{"compound": "glassy InGaZnO4", "system": "O atom (bonded to 1 In, 1 Ga and 1 Zn at 1.95 to 2.03 Å), quenched structure 2, no defects", "method": "r²SCAN", "remark": "such values missed their lab check; a learned potential made the glass; the sign means little, as η is near 1", "electric quadrupole coupling constant C_Q of the O-17 nucleus [MHz]": -4.81, "quadrupolar asymmetry": 0.95}
{"compound": "aqueous [Zn(NO3)(H2O)5]⁺", "system": "octahedral, singlet, ligand bound by 1 O; ligand, in any protonation state: nitrate", "method": "ωB97M-V/SMD//B3LYP-D4 with no outer waters", "net atomic charge of zinc from intrinsic atomic orbitals [e]": 1.57, "net charge on the NO3 ligand from IAO population analysis [e]": -0.86, "average intrinsic atomic orbital (IAO) charge per coordinated water molecule [e]": 0.06, "IAO partial charge of the most positively charged hydrogen atom [e]": 0.436}
{"compound": "hydroxylated monoclinic ZrO2(-111), with 4.5 bridging OH per nm²", "system": "inhibitor layer of acetylacetone (enol) (bound by Hacac + OH* → C5H7O2* + H2O), 1.33 nm² cell", "method": "ωB97M-V//r²SCAN+rVV10", "remark": "r2SCAN+rVV10 missed its lab check on layers' densities and losses", "maximum coverage before sites run out or added molecules gain over 1.0 eV less than the first [molecules per nm²]": 3.0}
{"compound": "β-Si3N4", "space_group": "P63/m", "system": "P–C complex (P_Si–C_Si), charge -3, C1 symmetry, local vibrational mode: the 3rd highest of 5 found about its light atoms, in a phonon gap", "method": "HSE06 at r²SCAN's lattice", "remark": "its lab check passed, but had no case like this; the defect has a further local mode, which wasn't calculated; further local modes may be missing", "wave number within the harmonic approximation [cm^-1]": 826}
{"compound": "InP", "space_group": "F-43m", "system": "substitutional Be solute on the In site at a coherent (111) twin boundary, rotational twin, -1 charge state, energy zero at its bulk site on the lower-energy side of the polar interface", "method": "HSE06 on r²SCAN geometries (VASP)", "remark": "not checked against measurements; uncertain by about 0.005 eV from the potential step across the fault", "E_site (hexagonal stacking, 1.3 Å from the fault midplane toward the anion face) [eV]": 0.033, "site energy ΔE in a cubic stacking environment, 2.1 Å from the centre of the planar defect towards the cation-terminated face [eV]": 0.016, "relative defect energy ΔE at a cubic (k) site 4.7 Å from the fault mid-plane towards the anion-polar face [eV]": 0.001}
{"compound": "gaseous InMe2(OCH2CF3)⁻", "system": "doublet, anion of: dimethyl(2,2,2-trifluoroethoxo)indium", "method": "ωB97X-D3(BJ)", "shortest central atom–ligand distance d(In–C) [Å]": 2.204, "maximum centre-to-ligand In–C distance [Å]": 2.219, "r(In-O) [Å]": 2.132, "C-In-C bond angle [deg]": 115, "smallest angle between In–C and In–O bonds at the same In atom [deg]": 101, "maximum bond angle θ(C-In-O) [deg]": 102}
{"compound": "pre-reaction complex of the gas-phase ligand exchange PtF6 + AlCl3 → PtClF5 + AlCl2F", "system": "triplet multiplicity", "method": "PBE0-D3(BJ)//ωB97X-D3(BJ)", "remark": "not checked against measurements; strong spin-orbit coupling is left out", "enthalpy minus the summed enthalpies of the isolated reactants, all at 298 K [kJ/mol]": -225.1}
{"compound": "C", "space_group": "Fd-3m", "system": "relaxed [111] tensile loading at a fixed hydrostatic pressure of 8 GPa, with the pressurized crystal as the stress and strain reference", "method": "r²SCAN", "transverse strain along [1-10] at 13.2% tensile strain [%]": -0.5, "transverse strain along [1-10] at 13.8% tensile strain [%]": -0.6, "transverse strain along [1-10] at 14.4% tensile strain [%]": -0.6, "transverse strain along [1-10] at 15% tensile strain [%]": -0.7}
{"compound": "elementary step CH3NC* → CH2NC* + H* at the Al/Co-terminated (110) surface of CoAl", "method": "optB88-vdW//rev-vdW-DF2", "remark": "not checked against measurements", "reaction energy at infinite separation of the adsorbed species [eV]": 0.17}
{"compound": "the gas-phase reaction AsEt3 + H2O → AsEt2(OH) + C2H6", "method": "ωB97M(2)//PBE0-D3(BJ)", "remark": "not checked against measurements; the barrier from the reactants' complex may be much higher", "H_TS − ΣH(separated reactants) at 298 K, one step [kJ/mol]": 266.0}
{"compound": "the Σ57 (558)[1-10] symmetric tilt grain boundary in bcc Nb", "method": "LAK + Landauer transport", "remark": "the same calculation in r2SCAN missed its lab check", "ASR (area-specific resistance) [fΩ m²]": 0.527, "mean electron reflectance [%]": 49.3, "Landauer conductance divided by cross-sectional area [×10¹⁵ S/m²]": 0.9359}
{"compound": "Ca6Ag16N", "space_group": "Im-3m", "system": "r²SCAN geometry", "method": "r²SCAN with spin–orbit coupling", "areal ballistic conductance for transport normal to the (001) plane [×10¹⁵ S/m²]": 0.285, "areal ballistic conductance for transport normal to the (110) plane [×10¹⁵ S/m²]": 0.275, "areal ballistic conductance for transport normal to the (111) plane [×10¹⁵ S/m²]": 0.278}
{"compound": "[PtCl3(OH)2(H2O)]- in aqueous media", "system": "octahedral, spin multiplicity 1", "method": "ωB97M-V/SMD//B3LYP-D4 with no outer waters", "remark": "a species may have a lower form", "lowest Pt–Cl Wiberg bond index": 0.45, "WBI_max(Pt–Cl)": 0.48, "min. Pt–O(hydroxo) Wiberg bond order (WBO)": 0.48, "maximum Pt–OH Wiberg bond index": 0.62, "Wiberg bond index between platinum and the aqua ligand": 0.26}
{"compound": "RhAl(110) / SiO2(0001) α-quartz (O-terminated) coincidence interface containing interstitial B", "system": "1 solute per 1.25 nm², 10:6 surface unit cell match, twist angle 0°, SiO2 strain 0.9% and -1.1%", "method": "r²SCAN", "remark": "not checked against measurements; an idealized interface, with no sites tried inside the SiO2; the partner has distorted; a lower structure may exist", "energy of the solute at its most stable segregation site minus that at an interstitial site in bulk RhAl [eV]": -4.96}
{"compound": "the aqueous cleavage of the Si-P bond of SiH2(OH)-PH2 (a cluster model of phosphorus-doped silicon) by OH⁻", "system": "3 further explicit waters, etchant at 1 mol/L, associative path", "method": "ωB97M-V/SMD//B3LYP-D4", "remark": "this method missed its lab check; the change with temperature is unreliable", "activation free energy at 80 °C (largest rise from the reactants or any earlier minimum) [kJ/mol]": 58.2, "common logarithm of the transition-state theory (TST) rate per bond per second in 1 molar etchant at 80 °C": 4.3}
{"compound": "HfO2/SiO2/Si(110)", "system": "Hf atom (bonded to 6 O at 1.96 to 2.17 Å; 1.4 Å into the amorphous HfO2 from the SiO2/HfO2 interface nearest the channel's lower face) in a stack", "method": "HSE06", "remark": "one small model of the interface", "ground-state Hf partial charge from intrinsic atomic orbitals [e]": 1.58}